- Tl5Te2Cl (101) [I4/mcm], terminated by half a plane of Tl over Te, Tl, Cl, Tl, Te and 3 Tl: r2SCAN+rVV10 γ_surf 0.3 J m-2
- CrTiC (10-10) [P-62m], terminated by Ti over C: r2SCAN γ_surf 2.4 J m-2
- Ba4SrF10 [I4/m], (312) surface, ending in Ba4SrF10 over Ba4SrF10: r2SCAN γ_surf 0.5 J m-2
- FeCa2N2 (20-1) [C2/m], terminated by Ca over CaN2: r2SCAN γ_surf 0.8 J m-2
- La2RuRh3P4 [P-4m2], (112) surface, ending in Rh over P: r2SCAN γ_surf 1.2 J m-2
- antiperovskite Ca3BiN [Pm-3m], (100) surface, ending in half a plane of Ca2N over CaBi: r2SCAN γ_surf 1.1 J m-2
- MgZrZn3 [Cmcm], (021) surface, ending in half a plane of Zn over Mg: r2SCAN γ_surf 1.5 J m-2
- Ga5Ba6O (0001) [R-3c], terminated by half a plane of O over Ga: r2SCAN γ_surf 0.5 J m-2
- CoTiSi (001) [Pnma], terminated by Co over Si: r2SCAN γ_surf 2.7 J m-2
- ScAu3 [Pmmn], (010) surface, ending in half a plane of ScAu over 2 Au: r2SCAN γ_surf 1.3 J m-2
- Ti3Pb2O8 (110) [C2/m], terminated by O over O and Pb: r2SCAN+rVV10 γ_surf 0.8 J m-2
- Cu3Ba2P4 (110) [Ibam], terminated by P over Ba: r2SCAN γ_surf 0.6 J m-2